First-principles data

compound  case  theory  remark  result
P diffusion along the coincidence interface of Rh(111) with β-Si3N4(0001)  matched at 25:3 surface cells, rotated by 30°, Si3N4 strained by 2% and 2%  r²SCAN  this method missed its lab check; an idealized interface  ΔE_sub of P relative to the most stable P state there 0.00 eV; substitutional phosphorus–rhodium vacancy pair energy relative to the most stable phosphorus state there 0.84 eV; energy of interstitial or interstitialcy P above the most favourable P configuration there 1.03 eV
P transport along the Σ9 (114)[11̄0] symmetric tilt GB in bcc Mo  -  r²SCAN  this method missed its lab check  ΔE_sub of P relative to the most stable P state there 0.00 eV; energy of interstitial or interstitialcy P above the most favourable P configuration there 0.23 eV